DFT results

1. bare TiN(100) vs. amorphous SiO2 (4.1 OH nm⁻²), initial uptake of tricarbonyl(trimethylenemethane)ruthenium after the inhibitor (tert-butyl)(dimethylamino)dimethylsilane (100 Pa; a full layer wherever it stays), P_prec = 10 Pa: transition-state theory on r²SCAN+rVV10 (no better than guessing on published processes) (remark: this method missed its lab check on sticking probabilities; first steps on ideal surfaces, not a film's selectivity; one patch of a glass that a learned potential made; the limits are for a further step that takes 1 s or no time; the reference surface relaxed to a lower form; the slab has a lower form; this approach missed its lab check on selectivity; uptake on SiO2 is rough) lower bound on log₁₀(r_TiN(100)/r_SiO2) at 150 °C 18.3, lower bound on log₁₀(r_TiN(100)/r_SiO2) at 250 °C 12.7, upper bound on log10(r_TiN(100)/r_SiO2) at 150 °C 21.8, upper bound on log10(r_TiN(100)/r_SiO2) at 250 °C 21.3